| compound | space group | system | theory | result |
|---|---|---|---|---|
| Ra2MgO2F2 | I4/mmm | - | DFT (r2SCAN) | B_0 69 GPa |
| gold tantalum nitride AuTaN2 | P42/mcm | - | DFT (r2SCAN) | cell volume per atom 16 Å³ per atom |
| intermetallic SrZn12 | Fm-3c | compare: mixture | RPBE against the same mixture relaxed again | RPBE formation energy with respect to the mixture of competing phases -1 meV per atom |
| gallium chloride GaCl3 | Cmce | - | hybrid DFT (HSE06) | calculated E_g (direct) 5.43 eV |
| tantalum niobium sulfide Ta3NbS6 | P6322 | (10-10) surface | r2SCAN+rVV10 | surface energy σ 1.7 J/m2 |
| (001)-oriented intermetallic Pt10Au3Zn3 surface | P4/mmm | - | RPBE | ΔE_H (RPBE) 0.07 eV; ΔE_S (RPBE) -0.21 eV; ΔE_H* − ΔE_S* (RPBE) 0.28 eV |
| RbTaTeO6 | P4122 | - | DFT (r2SCAN) | magnetization M 0.0 Bohr magnetons per atom |
| Mg2Zn3TeS4 | R3m | - | hybrid DFT (HSE06) | calculated E_g (direct) 1.47 eV; calculated E_g (with SOC) 1.15 eV |